DFT results

At the DFT-r2SCAN level, a neutral Au-on-Mg antisite in Au4YMg2Sr (space group #166) (periodic cell with 32 atoms) shows a near-Fermi-level density of states (DOS, window half-width ≈ 0.4 eV) of 0.460 states/eV per atom.
At the MS-PBEl level, IrLaCaSr2 (space group #123) shows a near-Fermi-level density of states (DOS, window half-width ≈ 0.4 eV) of 0.761 states/eV per atom.
According to DFT-HSE06, a neutral N interstitial in Mg3Ir2PtIn3 (space group P-62m) (27-atom cell) has a near-Fermi-level density of states (DOS, window half-width ≈ 0.4 eV) of 0.331 states/eV per atom.
According to DFT-r2SCAN, Ni3Pd4Co5 (space group #8) has a near-Fermi-level density of states (DOS, window half-width ≈ 0.4 eV) of 0.967 states/eV per atom, a spin polarization around the Fermi energy of -73.28 % and a highest spin magnetic moment among all atomic sites of 2.036 μB.
According to r2SCAN+D3(BJ), a Ta dopant on a Nb site in Al11NbTi4 (space group #99) (substituted fraction x = 1/4) has a near-Fermi-level density of states (DOS, window half-width ≈ 0.4 eV) of 0.392 states/eV per atom.
At the r2SCAN-L level, a Sn dopant on a Sb site in Sc4C2SbP (space group #187) (substituted fraction x = 1/4) shows a near-Fermi-level density of states (DOS, window half-width ≈ 0.4 eV) of 0.228 states/eV per atom.
According to DFT-r2SCAN, Ca4Ag3Ge (space group R-3m) has a near-Fermi-level density of states (DOS, window half-width ≈ 0.4 eV) of 0.415 states/eV per atom.
At the DFT (LDA) level, MnTiSc2Si2 (space group #115) (remark: doubtful) shows a near-Fermi-level density of states (DOS, window half-width ≈ 0.4 eV) of 0.851 states/eV per atom, a spin polarization around the Fermi energy of -4.41 % and a highest spin magnetic moment among all atomic sites of 1.878 μB.
According to DFT-r2SCAN, a neutral In-on-Au antisite (site 2 of 3) in InAu5 (space group #10) (periodic cell with 36 atoms) has a near-Fermi-level density of states (DOS, window half-width ≈ 0.4 eV) of 0.280 states/eV per atom.
According to HSEsol, a Ge dopant on a Nb site (12-fold site) in Nb5Te4 (space group #87) (substituted fraction x = 1/15) (remark: doubtful: the cells may differ in a second way, such as a distortion that only some of them made, so their differences needn't come from the stated change) has a near-Fermi-level density of states (DOS, window half-width ≈ 0.4 eV) of 0.211 states/eV per atom.
According to rMGGAC, a S dopant on an O site (site 2 of 2) in chromium dioxide (space group #62) (6.25% S substitution) has a near-Fermi-level density of states (DOS, window half-width ≈ 0.4 eV) of 0.333 states/eV per atom, a spin polarization around the Fermi energy of 99.74 %, a total spin moment ms of the cell of 16.01 μB and a highest spin magnetic moment among all atomic sites of 2.406 μB.
At the DFT-r2SCAN level, Mo5Ta7 (space group #65) shows a near-Fermi-level density of states (DOS, window half-width ≈ 0.4 eV) of 0.801 states/eV per atom.